Calculated properties

triclinic Cu2ZnSnSe2Te2 (space group P1, triclinic), P1 ordered phase, 50% dissimilar pairs
functional: PET-OMat-S (machine-learned potential)
atomic volume: 26.7 Å^3/atom

tetragonal LuCoGa5 (space group P4/mmm, tetragonal)
functional: WC
atomic volume: 16.3 Å^3/atom

tetragonal Ag6HgGa (space group P4/mmm, tetragonal)
functional: LDA (VWN)
electronic density of states near the Fermi level (within about 0.2 eV): 0.324 states/eV per atom

monoclinic MgAgGaTe3 (space group Cm, monoclinic)
functional: PET-MAD-S 1.6 (machine-learned potential)
remark: without LO-TO splitting
ω_max(Γ): 269 cm^-1

tetragonal MnAl4 (space group I4/m, tetragonal)
functional: r2SCAN
remark: doubtful
frequency of the lowest Γ-point optical mode (negative values denote imaginary frequencies): 201.6 cm^-1

trigonal Fe3Ir2Ni5 (space group P3m1, trigonal), uniaxial [0001] strain of +1.5%
functional: PBEsol
unit cell dimension a: 2.566 Å
c: 20.46 Å
theoretical density: 12.03 g/cm3
mean nearest-neighbour (NN) spacing: 2.491 Å
d_min(Ni–first shell): 2.453 Å
maximum first-shell Ni–neighbour separation r_max: 2.588 Å

CdSc4Sb4Se (space group R3m)
functional: PBEsol
atomic volume: 33.4 Å^3/atom

tetragonal MnCoTiSi2 (space group I-4m2, tetragonal)
functional: SOGGA
net spin moment: 0.52 Bohr magnetons per atom